Calculated properties

## amorphous indium-zinc oxide (5:1 In:Zn), O atom (bonded to 4 In at 2.08 to 2.32 Å), sample 5, generated by quenching, no defect introduced
HSE06 on r2SCAN geometries results
remark: such values missed their lab check; a learned potential made the glass
¹⁷O quadrupole coupling constant (C_Q): 2.73 MHz